Calculated properties

compound  case  theory  remark  equivalent sphere diameter above which it is more stable than the rutile (P42/mnm) phase (at that phase's density) [nm]
Wulff-shaped particle of α-PbO2-type (Pbcn) TiO2  in H2O at Δμ = -1.0 eV (reference: free H2O molecule at 0 K), bulk-plus-surface energy model only  one-shot HSE06 on r2SCAN+rVV10 orbitals and geometries  the same calculation in r2SCAN+rVV10 missed its lab check; probably wrong, as the bulk phases come out in the wrong order  43